At the r²SCAN level, As on Hf's site in HfZrO4 in P21 (an ordered alloy) shows a Bader charge of the As atom (defect charge +1) of 2.79 e and a Bader charge of the As atom (defect charge -1) of 1.85 e.